A P-for-Si substitution complexed with a Zr-for-Si substitution (PSi–ZrSi) in quartz (silica) in P3_221 (charge +1, C1 symmetry, atom: the defect's P, with 4 O as neighbours) was studied in RPBE at r2SCAN's lattice, where its single-atom (Einstein) wavenumber (stiffest axis, with all other atoms held) equals 765 cm-1.
Within DD-PBE0 on HSE06 geometries, C on Si's site next to Zn on Si's site in diamond cubic Si in Fd-3m (charge -1, spin 1/2, about Cs symmetry, nucleus: Si with 4 Si at 2.36 to 2.38 Å, 3.9 Å from the atom with the most spin, mean of 2 alike) is found to have a net spin on the atom (in its Voronoi cell) of 0.032 electrons.
A surface W atom (bonded to 10 W, and to Mo of the adsorbate; level with the adsorbate-free surface's top heavy atom; one of 2 alike) beside reacted MoCl5 (split into Cl2Mo (on W) and 3 × Cl (on W)) on bare W(110) (coverage 0.88 per nm²) was studied in RPBE ΔSCF on r2SCAN+rVV10 geometries (remark: its lab check passed, but had no case like this; other products may be lower), where its core-level W 4f7/2 binding energy (from the Fermi level, calibrated to one measured line) equals 31.07 eV and its core-level W 4f7/2 binding-energy shift (relative to the substrate's own line) equals -0.32 eV.
Within PBE0-D3(BJ), the gas-phase reaction TeMe(NHtBu) → TeMe + NHtBu (remark: not checked against measurements; spin-orbit coupling is treated only roughly) is found to have a bond dissociation enthalpy at 298 K of 194.5 kJ/mol and a reaction entropy at 298 K and 1 bar of 172 J/(mol K).
A Ge-for-Si substitution complexed with a N monovacancy (GeSi–VN) in beta-silicon nitride (N site, CN = 3 (Si), d_avg = 1.73 Å, M = 0 μB (q = +3), 1 μB (q = +2)) was studied in HSE06 (remark: one charge is never the lowest (negative U)), where its transition level above valence band (+3/+2) equals 0.58 eV and its transition level below conduction band (+3/+2) equals 5.19 eV.
Within transition-state theory on rev-vdW-DF2//r2SCAN+rVV10, the reaction O-H* + Hf(NMe2)4 → O-Hf(NMe2)3* + HNMe2 (Hf(NMe2)4 = tetrakis(dimethylamido)hafnium) at a full inhibitor layer of bis(dimethylamino)dimethylsilane (bound by SiMe2(NMe2)2 + H* → SiC4H12N* + C2H7N; 2.3 per nm²), less one molecule per cell, on monoclinic ZrO2(-111), hydroxylated (4.5 bridging OH per nm²) (1.33 nm² slab cell, gas phase at 10 Pa) (remark: not checked against measurements; with estimated vibrations) is found to have a Arrhenius activation energy of the reaction from the adsorbed state (250 °C) of 0.46 eV, a log10 of the rate constant of the reaction from the adsorbed state in s⁻¹ (250 °C) of 8.6, a log10 of the reverse rate constant in s⁻¹ (250 °C) of 9.2 and a log10 of the reaction probability per collision (250 °C) of -3.3.
Co_6/β-Mo2N(001) (bare surface) (lowest-lying isomer found, unreacted with the support) was studied in r2SCAN+rVV10 (remark: this method missed its lab check; the slab's magnetism may be an artefact; a cluster changed between flat and heaped in this method; the flat form isn't level), where its binding energy per atom against isolated adatoms (positive if bound) equals 0.29 eV and its binding energy per atom against free atoms (positive if bound) equals 4.05 eV.
Within transition-state theory on optB88-vdW//r2SCAN+rVV10, (dimethylamino)trimethylsilane adsorbed on amorphous HfO2 with 6.7×10¹⁴ OH/cm² (1.19 nm² slab cell, gas phase at 10 Pa) (remark: not checked against measurements; one patch of a glass that a learned potential made) is found to have a log10 of the equilibrium fractional coverage by the intact molecule, ignoring reactions (250 °C) of -4.9.
Within r2SCAN-D4/SMD//B3LYP-D4 with no outer waters, [Sr(H2O)9]²⁺ + C2H6O7P2²⁻ = [Sr(C2H6O7P2)(H2O)5] + 4 H2O (aqueous) (ligand, in any protonation state: 1-hydroxyethane-1,1-diphosphonate) (remark: the same calculation in ωB97M-V/SMD missed its lab check; the method's mean absolute error on like measurements is 8.8 log units) is found to have a log10 of the binding constant at 25 °C of 10.3.
Within optB88-vdW//rev-vdW-DF2, IrAl(s) formation via IrF6(g) + 4 Al(CH3)3(g) → IrAl(s) + 3 Al(CH3)F2(g) + 9 CH3(g) (remark: this method missed its lab check, putting depositions too far uphill) is found to have an electronic reaction energy of -0.11 eV, a reaction free energy with each gas at 1 bar (200 °C) of -5.53 eV, a reaction free energy with each gas at 1 bar (300 °C) of -6.50 eV and a reaction free energy with each gas at 1 bar (400 °C) of -7.45 eV.
the gas-phase abstraction Cu(acac)2 + H → Cu(CH3C(O)CHC(CH2)O)(acac) + H2 (acac: acetylacetonate) was studied in r2SCAN-D4//ωB97X-D3(BJ) (remark: the same calculation in ωB97M-V missed its lab check on activation energies), where its activation enthalpy at 298 K (from separated reactants, triplet path) equals -2.9 kJ/mol.
CH3C(CH2)OH(ads) → CH3C(CH)OH(ads) + H(ads) on NiSi(111) with mixed Ni/Si termination was studied in rev-vdW-DF2 (remark: not checked against measurements), where its reaction energy (each species adsorbed separately) equals 0.01 eV.
the reaction 7 Al(CH3CH(CH2)CH3)3(g) + TiCl4(g) → Al3Ti(s) + 4 Al(CH3CH(CH2)CH3)2Cl(g) + 13 CH3C(CH2)CH3(g) + 13/2 H2(g) was studied in optB88-vdW//rev-vdW-DF2 (remark: this method missed its lab check, putting depositions too far uphill), where its electronic reaction energy equals 7.98 eV, its reaction free energy with each gas at 1 bar (200 °C) equals -4.91 eV, its reaction free energy with each gas at 1 bar (300 °C) equals -7.21 eV and its reaction free energy with each gas at 1 bar (400 °C) equals -9.51 eV.
interstitial Cu in amorphous Y2Si2O7 (+2 charge state, Fermi level at the middle of the gap, averaged over supercells using the most stable site in each) was studied in HSE06 on r2SCAN geometries (remark: not checked against measurements; a learned potential made the glass; the glass settled further in some cells), where its solution energy (against a free Cu atom) equals -1.63 eV.
The reaction OH* + PhCOOH → C7H5O2* + H2O (PhCOOH = benzoic acid) on amorphous Al2O3 with 7.2×10¹⁴ OH/cm² (1.11 nm² slab cell, gas phase at 10 Pa) was studied in transition-state theory on ωB97M-V//r2SCAN+rVV10 (remark: r2SCAN+rVV10 missed its lab check on sticking probabilities; a lower path may exist; an unconfirmed saddle; one patch of a glass that a learned potential made; the slab has a lower form; with estimated vibrations), where its log10 of the reverse rate constant in s⁻¹ (250 °C) equals 12.0 and its log10 of the reaction probability per collision (250 °C) equals 0.0.
surface decomposition of CH4* to CH3* + H* on the Al termination of θ-CuAl2(001) was studied in RPBE//rev-vdW-DF2 (remark: not checked against measurements), where its reaction energy (each species adsorbed separately) equals 0.35 eV.